Relaxed structures from a DFT study of an adlayer of cod on Rh(100)

They can include metastable forms and reference structures, such as a clean host or a free molecule. Learned potentials proposed many of the starting structures, and made any amorphous part.

A slab (C72H108Rh125), relaxed in rev-vdW-DF2 with the first 75 atoms held:
305
Lattice="13.4753 0 0 0 13.4753 0 0 0 27.5" pbc="T T F"
Rh 0 0 6
Rh 2.695 0 6
Rh 5.39 0 6
Rh 8.085 0 6
Rh 10.78 0 6
Rh 0 2.695 6
Rh 2.695 2.695 6
Rh 5.39 2.695 6
Rh 8.085 2.695 6
Rh 10.78 2.695 6
Rh 0 5.39 6
Rh 2.695 5.39 6
Rh 5.39 5.39 6
Rh 8.085 5.39 6
Rh 10.78 5.39 6
Rh 0 8.085 6
Rh 2.695 8.085 6
Rh 5.39 8.085 6
Rh 8.085 8.085 6
Rh 10.78 8.085 6
Rh 0 10.78 6
Rh 2.695 10.78 6
Rh 5.39 10.78 6
Rh 8.085 10.78 6
Rh 10.78 10.78 6
Rh 1.348 1.348 7.906
Rh 4.043 1.348 7.906
Rh 6.738 1.348 7.906
Rh 9.433 1.348 7.906
Rh 12.128 1.348 7.906
Rh 1.348 4.043 7.906
Rh 4.043 4.043 7.906
Rh 6.738 4.043 7.906
Rh 9.433 4.043 7.906
Rh 12.128 4.043 7.906
Rh 1.348 6.738 7.906
Rh 4.043 6.738 7.906
Rh 6.738 6.738 7.906
Rh 9.433 6.738 7.906
Rh 12.128 6.738 7.906
Rh 1.348 9.433 7.906
Rh 4.043 9.433 7.906
Rh 6.738 9.433 7.906
Rh 9.433 9.433 7.906
Rh 12.128 9.433 7.906
Rh 1.348 12.128 7.906
Rh 4.043 12.128 7.906
Rh 6.738 12.128 7.906
Rh 9.433 12.128 7.906
Rh 12.128 12.128 7.906
Rh 0 0 9.811
Rh 2.695 0 9.811
Rh 5.39 0 9.811
Rh 8.085 0 9.811
Rh 10.78 0 9.811
Rh 0 2.695 9.811
Rh 2.695 2.695 9.811
Rh 5.39 2.695 9.811
Rh 8.085 2.695 9.811
Rh 10.78 2.695 9.811
Rh 0 5.39 9.811
Rh 2.695 5.39 9.811
Rh 5.39 5.39 9.811
Rh 8.085 5.39 9.811
Rh 10.78 5.39 9.811
Rh 0 8.085 9.811
Rh 2.695 8.085 9.811
Rh 5.39 8.085 9.811
Rh 8.085 8.085 9.811
Rh 10.78 8.085 9.811
Rh 0 10.78 9.811
Rh 2.695 10.78 9.811
Rh 5.39 10.78 9.811
Rh 8.085 10.78 9.811
Rh 10.78 10.78 9.811
Rh 1.363 1.325 11.729
Rh 4.026 1.341 11.739
Rh 6.709 1.34 11.702
Rh 12.099 1.316 11.745
Rh 9.454 1.35 11.729
Rh 6.72 4.048 11.705
Rh 9.46 4.035 11.718
Rh 12.126 4.045 11.703
Rh 1.371 4.059 11.712
Rh 4.051 4.071 11.744
Rh 1.393 6.746 11.742
Rh 6.704 6.728 11.741
Rh 9.43 6.733 11.72
Rh 12.136 6.75 11.698
Rh 1.359 9.44 11.742
Rh 4.038 9.427 11.725
Rh 6.721 9.438 11.711
Rh 12.14 9.438 11.726
Rh 9.453 9.458 11.722
Rh 6.711 12.12 11.738
Rh 4.066 6.717 11.78
Rh 1.367 12.134 11.758
Rh 4.022 12.127 11.753
Rh 9.45 12.104 11.761
Rh 12.103 12.135 11.759
Rh 8.03 0.032 13.486
Rh 2.669 2.701 13.526
Rh 5.415 2.687 13.505
Rh 8.097 2.707 13.482
Rh 13.472 2.706 13.471
Rh 8.071 5.358 13.527
Rh 10.768 5.365 13.518
Rh 13.455 5.455 13.538
Rh 8.08 8.127 13.494
Rh 10.786 8.093 13.489
Rh 5.422 10.802 13.541
Rh 13.472 0.016 13.555
Rh 2.67 8.05 13.584
Rh 0.009 8.09 13.643
Rh 5.333 8.12 13.646
Rh 0.009 10.812 13.554
Rh 8.075 10.761 13.648
Rh 2.683 0.016 13.726
Rh 10.854 2.667 13.725
Rh 2.697 5.403 13.706
Rh 2.755 10.727 13.69
Rh 10.884 10.719 13.747
Rh 5.308 13.473 13.668
Rh 10.631 13.457 13.732
Rh 5.521 5.329 13.873
H 4.725 3.11 15.401
H 10.984 6.209 15.388
H 2.644 8.572 15.371
C 3.296 9.537 15.421
C 8.102 0.335 15.487
C 13.136 2.825 15.481
C 2.83 4.064 15.525
C 13.071 6.139 15.504
H 9.373 6.869 15.531
C 8.232 8.666 15.481
C 4.734 9.11 15.462
H 5.447 9.965 15.495
H 11.874 1.166 15.572
H 9.833 1.437 15.617
H 6.457 1.713 15.611
H 9.172 3.572 15.623
C 7.744 5.191 15.581
H 12.044 7.968 15.605
H 9.486 10.385 15.562
C 13.123 10.976 15.59
H 13.101 13.105 15.636
C 9.539 0.392 15.673
H 3.384 2.025 15.723
C 11.804 2.261 15.688
H 13.186 3.894 15.668
H 11.592 4.555 15.702
H 4.268 5.653 15.67
C 13.082 7.594 15.687
C 8.429 10.101 15.66
H 2.982 12.191 15.717
H 7.725 12.823 15.742
C 4.661 13.45 15.742
H 1.519 1.836 15.798
H 1.8 3.886 15.807
C 3.198 5.423 15.77
H 7.769 6.251 15.811
H 7.227 8.386 15.807
H 0.29 10.13 15.82
C 11.699 10.779 15.821
H 11.242 11.77 15.824
H 6.339 3.635 15.881
C 6.409 4.723 15.921
C 11.75 5.608 15.948
C 3.217 13.253 15.852
C 3.782 3.008 15.987
H 0.442 5.628 15.961
H 5.041 11.429 16.031
H 1.199 12.361 15.964
H 4.956 0.969 16.07
H 8.009 2.349 16.102
H 5.819 7.465 16.128
C 9.255 7.773 16.131
H 10.232 8.247 16.133
C 7.375 1.468 16.167
C 8.879 4.445 16.239
H 9.754 5.071 16.197
C 0.14 12.26 16.174
H 6.432 12.41 16.197
C 0.627 2.113 16.365
C 5.394 12.363 16.471
C 5.068 8.126 16.581
H 1.806 10.601 16.553
H 0.146 1.182 16.658
H 2.452 7.154 16.653
H 4.203 7.478 16.685
C 2.803 10.195 16.725
H 1.356 8.131 16.752
H 9.906 12.087 16.762
C 2.523 6.105 16.916
C 0.293 8.152 16.921
H 6.725 10.351 16.881
C 7.778 10.63 16.915
H 3.445 11.055 16.889
H 7.798 11.72 16.886
C 10.026 13.164 16.919
H 1.516 0.24 17.001
H 10.18 2.259 17.017
H 1.502 5.736 17.028
H 11.64 8.937 16.968
H 0.07 9.212 17.026
H 10.186 9.86 17.03
C 11.269 9.956 17.044
H 11.097 13.355 16.984
C 2.574 0.327 17.127
C 11.219 2.582 17.062
H 2.749 1.386 17.223
H 11.187 3.657 17.209
H 6.234 6.367 17.201
H 4.842 5.341 17.254
C 5.925 5.336 17.261
H 7.683 7.247 17.449
C 4.264 2.963 17.477
H 5.306 3.28 17.461
H 0.508 3.936 17.511
C 11.463 5.864 17.453
C 8.773 7.316 17.513
C 6.995 1.127 17.63
C 0.966 2.939 17.61
H 2.025 3.148 17.62
H 7.548 3.554 17.621
H 9.075 6.287 17.628
H 11.303 6.942 17.59
H 7.028 0.037 17.675
H 4.327 1.898 17.717
C 8.568 3.936 17.661
H 10.53 5.378 17.718
C 13.282 12.459 17.68
H 5.952 1.387 17.778
H 9.175 3.06 17.843
H 12.195 12.471 17.751
H 2.77 8.33 17.857
H 6.641 8.882 17.88
C 5.643 8.457 17.992
C 5.286 12.127 18.015
H 0.127 13.454 18.013
C 2.731 9.395 18.061
H 4.428 11.475 18.167
H 6.127 11.481 18.268
H 8.501 12.67 18.322
H 11.398 0.883 18.423
C 11.614 1.954 18.444
C 12.487 5.396 18.417
C 3.088 6.062 18.357
H 4.052 6.585 18.43
C 13.465 7.654 18.376
C 8.327 10.412 18.368
H 9.237 11.015 18.43
C 9.393 13.299 18.362
H 5.873 7.481 18.454
H 1.741 9.595 18.47
C 11.528 10.384 18.522
H 2.778 12.14 18.529
H 12.478 8.063 18.646
C 2.786 13.236 18.564
C 3.627 3.557 18.712
H 11.02 11.34 18.705
C 0.255 11.464 18.695
C 7.759 1.588 18.823
H 12.417 4.392 18.837
C 6.234 4.968 18.772
C 13.446 6.227 18.819
C 9.053 7.98 18.81
C 8.671 4.748 18.908
H 2.416 6.706 18.941
C 0.603 2.413 18.95
H 5.977 3.921 18.99
H 0.704 8.191 19.01
H 7.623 10.975 19.009
H 10.104 12.767 19.014
H 1.881 0.066 19.108
C 8.914 1.005 19.14
H 10.818 2.362 19.09
C 3.184 4.762 19.086
C 4.978 9.211 19.097
H 10.972 9.641 19.106
C 3.724 9.653 19.146
C 12.892 10.514 19.101
C 5.168 13.152 19.093
C 8.708 9.213 19.169
H 1.21 11.576 19.196
C 12.846 2.048 19.285
H 5.478 5.54 19.327
C 3.967 0.188 19.366
H 9.633 4.863 19.42
C 7.548 5.229 19.435
H 7.344 2.366 19.468
H 3.605 2.816 19.519
H 0.688 5.893 19.572
H 9.453 7.329 19.594
H 1.382 2.398 19.718
H 6.038 13.4 19.707
H 5.646 9.405 19.946
H 13.167 9.859 19.93
H 3.393 10.212 20.029
H 9.437 1.275 20.06
H 2.873 4.829 20.137
H 3.822 0.87 20.209
H 8.878 9.49 20.218
H 12.668 1.698 20.311
H 7.543 5.77 20.386

A slab (C72H108Rh125), relaxed in rev-vdW-DF2 with the first 75 atoms held:
305
Lattice="13.4753 0 0 0 13.4753 0 0 0 27.5" pbc="T T F"
Rh 0 0 6
Rh 2.695 0 6
Rh 5.39 0 6
Rh 8.085 0 6
Rh 10.78 0 6
Rh 0 2.695 6
Rh 2.695 2.695 6
Rh 5.39 2.695 6
Rh 8.085 2.695 6
Rh 10.78 2.695 6
Rh 0 5.39 6
Rh 2.695 5.39 6
Rh 5.39 5.39 6
Rh 8.085 5.39 6
Rh 10.78 5.39 6
Rh 0 8.085 6
Rh 2.695 8.085 6
Rh 5.39 8.085 6
Rh 8.085 8.085 6
Rh 10.78 8.085 6
Rh 0 10.78 6
Rh 2.695 10.78 6
Rh 5.39 10.78 6
Rh 8.085 10.78 6
Rh 10.78 10.78 6
Rh 1.348 1.348 7.906
Rh 4.043 1.348 7.906
Rh 6.738 1.348 7.906
Rh 9.433 1.348 7.906
Rh 12.128 1.348 7.906
Rh 1.348 4.043 7.906
Rh 4.043 4.043 7.906
Rh 6.738 4.043 7.906
Rh 9.433 4.043 7.906
Rh 12.128 4.043 7.906
Rh 1.348 6.738 7.906
Rh 4.043 6.738 7.906
Rh 6.738 6.738 7.906
Rh 9.433 6.738 7.906
Rh 12.128 6.738 7.906
Rh 1.348 9.433 7.906
Rh 4.043 9.433 7.906
Rh 6.738 9.433 7.906
Rh 9.433 9.433 7.906
Rh 12.128 9.433 7.906
Rh 1.348 12.128 7.906
Rh 4.043 12.128 7.906
Rh 6.738 12.128 7.906
Rh 9.433 12.128 7.906
Rh 12.128 12.128 7.906
Rh 0 0 9.811
Rh 2.695 0 9.811
Rh 5.39 0 9.811
Rh 8.085 0 9.811
Rh 10.78 0 9.811
Rh 0 2.695 9.811
Rh 2.695 2.695 9.811
Rh 5.39 2.695 9.811
Rh 8.085 2.695 9.811
Rh 10.78 2.695 9.811
Rh 0 5.39 9.811
Rh 2.695 5.39 9.811
Rh 5.39 5.39 9.811
Rh 8.085 5.39 9.811
Rh 10.78 5.39 9.811
Rh 0 8.085 9.811
Rh 2.695 8.085 9.811
Rh 5.39 8.085 9.811
Rh 8.085 8.085 9.811
Rh 10.78 8.085 9.811
Rh 0 10.78 9.811
Rh 2.695 10.78 9.811
Rh 5.39 10.78 9.811
Rh 8.085 10.78 9.811
Rh 10.78 10.78 9.811
Rh 1.344 1.348 11.714
Rh 9.408 1.338 11.734
Rh 1.389 4.028 11.71
Rh 9.455 4.014 11.722
Rh 12.108 4.02 11.722
Rh 6.722 6.712 11.742
Rh 9.461 6.725 11.707
Rh 1.367 6.776 11.695
Rh 12.101 6.764 11.715
Rh 1.355 9.433 11.72
Rh 4.048 9.427 11.724
Rh 6.722 9.425 11.709
Rh 9.46 9.434 11.695
Rh 12.136 9.432 11.711
Rh 1.331 12.11 11.723
Rh 4.032 12.133 11.727
Rh 6.74 12.138 11.745
Rh 9.425 12.142 11.748
Rh 12.118 12.124 11.717
Rh 4.043 1.375 11.755
Rh 6.734 1.355 11.766
Rh 12.094 1.359 11.756
Rh 4.036 4.042 11.775
Rh 6.716 4.012 11.756
Rh 4.075 6.744 11.762
Rh 0.013 5.388 13.422
Rh 0.012 2.715 13.499
Rh 8.09 5.422 13.521
Rh 0.024 8.051 13.533
Rh 8.114 8.101 13.456
Rh 2.66 10.815 13.527
Rh 5.403 10.787 13.524
Rh 10.78 10.796 13.521
Rh 13.444 13.412 13.513
Rh 2.664 0.038 13.568
Rh 10.724 0.009 13.58
Rh 8.2 2.698 13.6
Rh 10.76 5.411 13.622
Rh 2.669 5.478 13.575
Rh 2.797 8.161 13.645
Rh 8.127 10.749 13.559
Rh 5.382 13.447 13.569
Rh 5.287 2.701 13.707
Rh 5.43 5.353 13.662
Rh 5.443 8.12 13.721
Rh 13.425 10.675 13.687
Rh 2.609 2.667 13.754
Rh 10.888 8.105 13.766
Rh 8 13.468 13.771
Rh 10.967 2.572 13.987
C 8.866 3.918 15.166
H 1 4.149 15.344
H 8.136 4.812 15.288
C 0.686 5.19 15.344
H 9.632 8.594 15.261
H 0.571 1.83 15.376
H 11.093 3.737 15.405
C 10.217 4.477 15.41
C 1.844 6.077 15.432
H 1.518 7.131 15.442
C 8.531 8.607 15.382
H 4.983 10.182 15.422
H 0.682 12.688 15.405
C 13.013 9.435 15.52
C 8.124 9.999 15.528
H 10.999 9.997 15.543
H 2.313 10.348 15.529
C 2.302 0.614 15.563
H 12.542 1.121 15.605
C 1.654 1.935 15.637
H 3.647 3.788 15.588
H 6.633 3.917 15.592
C 5.695 4.457 15.614
H 0.18 8.513 15.572
C 3.559 8.612 15.594
C 4.944 9.08 15.64
C 11.591 9.059 15.622
H 7.044 10.14 15.635
C 5.715 13.316 15.619
C 10.627 0.355 15.661
H 5.415 0.875 15.749
C 4.669 3.422 15.717
H 12.281 6.086 15.709
C 11.528 1.498 15.802
H 7.614 2.3 15.761
H 10.85 11.724 15.78
H 7.318 12.032 15.763
C 7.153 13.105 15.821
H 9.586 0.541 15.905
H 8.661 6.634 15.887
H 3.995 12.037 15.879
H 3.306 0.629 15.989
H 7.082 7.296 15.992
H 3.538 7.63 16.047
H 2.145 12.065 16.148
H 12.273 12.668 16.081
C 1.508 12.951 16.124
C 8.441 2.902 16.206
C 12.997 5.439 16.244
H 3.815 6.002 16.19
H 5.422 6.446 16.217
C 2.56 9.518 16.249
H 9.28 2.217 16.299
C 8.105 7.489 16.283
H 0.705 10.998 16.339
H 9.105 11.714 16.324
C 11.203 12.619 16.311
H 12.484 4.49 16.389
H 1.629 8.979 16.398
C 4.883 12.351 16.446
C 2.812 5.819 16.559
H 10.46 6.213 16.587
C 8.881 10.696 16.63
H 5.497 11.454 16.592
H 4.187 1.657 16.735
C 5.848 5.546 16.668
H 6.915 5.74 16.699
H 11.587 7.289 16.676
C 13.341 10.401 16.665
H 12.482 11.053 16.692
H 1.234 3.664 16.823
H 2.785 4.765 16.812
C 10.14 5.198 16.794
H 9.837 10.201 16.795
H 5.857 2.122 16.891
C 4.837 2.508 16.921
C 1.796 2.737 16.935
H 10.103 8.171 16.851
C 11.181 8.274 16.889
H 6.703 8.979 16.855
H 8.191 1.135 16.991
H 2.829 3.036 16.987
H 12.428 2.958 17.017
H 9.07 5.281 16.965
C 5.653 8.745 16.97
C 7.775 0.152 17.125
C 11.562 2.287 17.11
H 5.594 7.669 17.058
H 10.676 2.906 17.186
H 0.178 0.628 17.263
H 0.267 7.092 17.329
H 8.662 13.032 17.327
H 4.018 10.559 17.384
H 7.503 4.36 17.474
C 0.791 13.216 17.451
C 7.937 3.369 17.587
C 13.291 6.122 17.577
H 1.972 7.52 17.626
C 3.009 10.202 17.555
H 0.099 12.392 17.606
H 2.408 11.104 17.673
H 7.081 2.75 17.825
H 7.07 10.829 17.776
C 11.038 12.368 17.846
C 4.433 12.873 17.839
H 4.538 0.479 17.858
C 2.563 6.626 17.855
C 8.219 7.394 17.851
H 3.368 12.7 17.941
H 12.321 6.349 17.993
C 8.145 10.753 17.968
H 10.737 11.329 17.965
H 4.289 5.216 18.121
C 5.337 5.504 18.141
H 8.958 6.615 18.067
H 11.711 4.443 18.195
C 10.697 4.851 18.201
H 7.283 6.916 18.184
H 3.497 7.021 18.237
H 0.439 8.939 18.218
C 0.172 10.005 18.153
H 12.05 12.394 18.267
H 6.274 1.123 18.352
C 1.39 2.38 18.402
C 4.494 2.871 18.43
C 11.464 8.397 18.448
C 5.419 9.227 18.439
H 1.057 10.559 18.43
H 8.382 11.705 18.432
C 7.04 0.355 18.495
C 11.703 1.653 18.529
H 0.3 2.444 18.466
H 3.654 3.576 18.457
H 5.359 6.547 18.491
H 5.585 10.311 18.504
H 12.549 0.959 18.58
H 12.423 7.913 18.642
C 0.58 5.496 18.692
H 10.801 5.82 18.72
C 1.54 13.409 18.723
C 8.748 3.375 18.848
C 3.028 9.433 18.836
C 10.242 13.175 18.818
H 4.101 1.943 18.867
C 1.863 5.813 18.891
H 10.7 7.732 18.873
C 8.474 8.404 18.928
H 1.734 3.257 18.963
H 6.268 8.793 18.973
C 8.423 9.731 19.011
C 5.142 12.355 19.049
H 7.817 0.824 19.116
C 9.871 4.03 19.122
C 10.548 0.951 19.152
C 1.825 1.164 19.152
H 11.973 2.497 19.185
C 5.964 4.669 19.204
C 4.198 8.942 19.233
C 12.645 10.337 19.206
C 11.535 9.611 19.299
H 1.799 12.535 19.331
C 6.387 12.76 19.315
C 5.541 3.411 19.352
H 0.039 4.858 19.4
H 2.129 9.267 19.428
H 9.477 12.658 19.4
H 8.283 2.832 19.675
H 4.618 11.658 19.711
H 2.422 5.437 19.755
H 6.731 5.098 19.855
H 8.661 7.883 19.879
H 12.835 11.189 19.866
H 10.019 1.434 19.972
H 10.762 9.815 20.04
H 8.56 10.144 20.018
H 2.323 1.308 20.116
H 5.935 2.762 20.14
H 10.273 3.96 20.14
H 4.292 8.382 20.17
H 6.918 12.373 20.192

A slab (C72H108Rh125), relaxed in rev-vdW-DF2 with the first 75 atoms held:
305
Lattice="13.4753 0 0 0 13.4753 0 0 0 27.5" pbc="T T F"
Rh 0 0 6
Rh 2.695 0 6
Rh 5.39 0 6
Rh 8.085 0 6
Rh 10.78 0 6
Rh 0 2.695 6
Rh 2.695 2.695 6
Rh 5.39 2.695 6
Rh 8.085 2.695 6
Rh 10.78 2.695 6
Rh 0 5.39 6
Rh 2.695 5.39 6
Rh 5.39 5.39 6
Rh 8.085 5.39 6
Rh 10.78 5.39 6
Rh 0 8.085 6
Rh 2.695 8.085 6
Rh 5.39 8.085 6
Rh 8.085 8.085 6
Rh 10.78 8.085 6
Rh 0 10.78 6
Rh 2.695 10.78 6
Rh 5.39 10.78 6
Rh 8.085 10.78 6
Rh 10.78 10.78 6
Rh 1.348 1.348 7.906
Rh 4.043 1.348 7.906
Rh 6.738 1.348 7.906
Rh 9.433 1.348 7.906
Rh 12.128 1.348 7.906
Rh 1.348 4.043 7.906
Rh 4.043 4.043 7.906
Rh 6.738 4.043 7.906
Rh 9.433 4.043 7.906
Rh 12.128 4.043 7.906
Rh 1.348 6.738 7.906
Rh 4.043 6.738 7.906
Rh 6.738 6.738 7.906
Rh 9.433 6.738 7.906
Rh 12.128 6.738 7.906
Rh 1.348 9.433 7.906
Rh 4.043 9.433 7.906
Rh 6.738 9.433 7.906
Rh 9.433 9.433 7.906
Rh 12.128 9.433 7.906
Rh 1.348 12.128 7.906
Rh 4.043 12.128 7.906
Rh 6.738 12.128 7.906
Rh 9.433 12.128 7.906
Rh 12.128 12.128 7.906
Rh 0 0 9.811
Rh 2.695 0 9.811
Rh 5.39 0 9.811
Rh 8.085 0 9.811
Rh 10.78 0 9.811
Rh 0 2.695 9.811
Rh 2.695 2.695 9.811
Rh 5.39 2.695 9.811
Rh 8.085 2.695 9.811
Rh 10.78 2.695 9.811
Rh 0 5.39 9.811
Rh 2.695 5.39 9.811
Rh 5.39 5.39 9.811
Rh 8.085 5.39 9.811
Rh 10.78 5.39 9.811
Rh 0 8.085 9.811
Rh 2.695 8.085 9.811
Rh 5.39 8.085 9.811
Rh 8.085 8.085 9.811
Rh 10.78 8.085 9.811
Rh 0 10.78 9.811
Rh 2.695 10.78 9.811
Rh 5.39 10.78 9.811
Rh 8.085 10.78 9.811
Rh 10.78 10.78 9.811
Rh 6.725 1.348 11.748
Rh 9.42 1.334 11.739
Rh 1.345 1.36 11.729
Rh 4.012 1.365 11.747
Rh 12.108 1.362 11.719
Rh 1.345 4.029 11.719
Rh 4.03 4.02 11.744
Rh 6.708 4.032 11.733
Rh 9.463 4.004 11.719
Rh 12.112 4.029 11.725
Rh 1.363 6.727 11.683
Rh 4.059 6.698 11.712
Rh 6.72 6.724 11.717
Rh 12.12 6.726 11.686
Rh 9.439 6.757 11.679
Rh 1.344 9.473 11.734
Rh 4.06 9.45 11.715
Rh 6.739 9.471 11.741
Rh 9.441 9.473 11.737
Rh 12.133 9.459 11.735
Rh 12.11 12.128 11.739
Rh 1.361 12.109 11.763
Rh 4.053 12.13 11.757
Rh 6.742 12.114 11.811
Rh 9.412 12.127 11.782
Rh 2.687 0.007 13.538
Rh 10.765 0.02 13.535
Rh 13.468 0.005 13.52
Rh 8.093 2.707 13.517
Rh 13.455 2.699 13.515
Rh 2.685 5.385 13.513
Rh 8.119 5.378 13.47
Rh 0.035 8.055 13.499
Rh 2.701 8.074 13.462
Rh 5.377 8.068 13.479
Rh 8.129 8.098 13.487
Rh 10.809 8.076 13.491
Rh 5.333 0.038 13.632
Rh 5.339 2.704 13.58
Rh 10.75 5.431 13.558
Rh 13.468 5.417 13.554
Rh 2.769 10.716 13.652
Rh 13.431 10.834 13.68
Rh 7.934 0.093 13.79
Rh 5.424 5.344 13.776
Rh 5.398 10.712 13.75
Rh 10.839 10.67 13.758
Rh 8.15 10.884 13.773
Rh 2.608 2.723 13.873
Rh 10.847 2.739 13.854
H 7.253 7.598 15.184
H 11.398 13.288 15.415
H 0.597 0.775 15.498
H 5.535 1.936 15.507
C 8.626 5.441 15.464
C 10.061 5.602 15.538
H 1.48 5.814 15.482
C 0.395 6.043 15.505
H 3.557 6.907 15.464
C 0.242 7.497 15.477
C 8.294 9.532 15.485
C 5.602 0.82 15.583
C 10.404 1.719 15.609
H 0.683 3.31 15.638
H 3.725 4.761 15.646
H 9.326 9.234 15.591
H 9.595 13.195 15.634
H 8.117 6.364 15.704
H 6.31 8.964 15.651
H 1.526 9.132 15.689
C 3.463 10.289 15.669
H 2.352 12.035 15.737
C 6.997 0.376 15.779
C 2.325 1.997 15.836
H 9.405 2.068 15.829
H 7.2 3.935 15.792
H 10.552 4.681 15.843
C 5.389 6.009 15.776
H 9.889 7.649 15.808
H 12.739 7.863 15.796
H 4.797 8.083 15.808
C 7.279 8.509 15.85
C 12.827 10.816 15.76
C 10.5 0.278 15.929
C 1.754 3.289 15.9
C 4.798 4.731 15.853
H 3.318 9.229 15.858
C 4.843 10.645 15.933
C 11.396 10.573 15.908
C 8.005 10.867 15.909
H 6.942 11.084 15.912
H 5.01 11.714 15.861
H 12.441 2.138 16.05
H 13.386 9.91 15.996
H 10.851 11.511 15.988
C 11.434 2.556 16.112
H 8.862 3.5 16.108
H 11.483 7.04 16.106
C 4.436 7.095 16.111
H 2.236 7.591 16.11
H 6.958 12.8 16.062
C 8.131 4.291 16.247
H 6.384 6.089 16.198
C 1.34 8.194 16.209
H 3.747 13.43 16.196
C 1.41 0.908 16.258
H 3.306 1.919 16.295
H 12.102 5.3 16.256
C 10.438 6.827 16.289
H 0.725 12.327 16.333
H 1.958 13.45 16.307
H 1.511 10.653 16.389
C 2.471 11.149 16.387
H 12.58 12.817 16.42
H 7.773 2.195 16.473
C 13.12 5.367 16.616
C 13.231 11.983 16.633
C 4.698 0.226 16.662
H 4.521 2.902 16.84
H 13.412 4.334 16.757
H 11.646 8.688 16.786
C 7.694 1.181 16.855
H 6.152 3.398 16.86
H 5.201 12.767 16.913
H 8.705 0.829 17.012
C 5.148 3.781 16.965
H 1.941 5.185 16.978
H 10.024 9.296 16.999
C 11.072 9.58 17.032
H 8.588 12.579 17.034
C 2.143 4.12 17.102
H 9.738 11.276 17.128
C 8.686 11.5 17.085
H 3.203 4.03 17.203
H 7.982 7.023 17.219
H 5.115 8.959 17.229
C 5.377 10.009 17.241
H 6.458 10.052 17.229
C 7.374 7.929 17.269
C 10.849 0.123 17.428
H 0.204 2.185 17.433
C 11.088 3.307 17.389
H 10.005 3.408 17.422
H 11.461 4.32 17.433
H 11.824 0.597 17.532
H 6.383 7.528 17.504
C 0.708 1.227 17.594
H 3.152 6.309 17.641
C 3.946 7.062 17.589
H 10.989 12.54 17.612
C 7.883 4.562 17.746
H 12.6 7.086 17.699
C 1.103 8.531 17.689
H 13.407 0.484 17.751
H 7.125 5.354 17.806
C 10.205 6.928 17.834
H 3.471 8.025 17.806
H 0.066 8.884 17.753
C 2.812 11.666 17.803
H 3.841 11.998 17.775
H 1.735 9.395 17.899
C 13.007 6.11 17.977
H 9.476 7.72 18.009
H 2.221 12.569 17.956
C 4.394 0.799 18.085
H 6.299 2.132 18.141
H 7.385 3.68 18.142
H 4.449 1.885 18.158
H 11.101 7.372 18.249
C 13.333 11.702 18.177
H 3.348 0.59 18.274
C 7.102 1.411 18.276
H 0.171 10.661 18.28
C 1.598 3.797 18.53
C 4.965 4.222 18.477
H 12.226 5.58 18.539
C 8.116 11.158 18.47
H 7.097 11.562 18.538
H 0.688 12.298 18.549
C 10.047 0.639 18.579
H 0.503 3.91 18.554
C 7.812 8.568 18.556
C 11.318 9.73 18.605
C 4.915 6.771 18.692
C 5.097 10.439 18.718
H 7.911 1.933 18.808
H 12.431 2.235 18.824
C 11.436 2.695 18.785
H 3.92 4.074 18.775
C 8.935 4.881 18.763
C 9.867 5.835 18.793
C 1.317 7.572 18.814
H 12.279 9.247 18.846
H 5.31 11.51 18.835
C 1.486 1.347 18.86
H 9.248 0.013 18.972
C 5.366 5.559 19.041
C 0.607 6.453 18.952
H 10.557 9.08 19.048
C 8.13 9.777 19.038
C 2.698 10.781 19
H 5.507 3.466 19.067
H 1.989 4.628 19.127
C 5.21 0.203 19.193
C 6.532 0.402 19.217
H 8.691 11.774 19.175
C 12.232 11.932 19.16
C 10.392 1.734 19.264
C 1.927 2.537 19.266
H 5.261 7.622 19.288
H 7.846 7.773 19.317
H 5.885 9.919 19.276
C 3.808 10.165 19.409
C 11.294 11.011 19.367
H 1.655 0.458 19.478
H 11.482 3.546 19.483
H 2.034 7.864 19.588
H 1.764 10.687 19.557
H 8.872 4.255 19.662
H 10.443 5.894 19.726
H 12.226 12.868 19.727
H 6.054 5.513 19.893
H 0.698 5.866 19.867
H 4.7 13.086 19.96
H 7.159 13.445 20.002
H 8.366 9.77 20.111
H 10.524 11.158 20.128
H 9.855 1.979 20.187
H 2.486 2.624 20.204
H 3.813 9.532 20.303
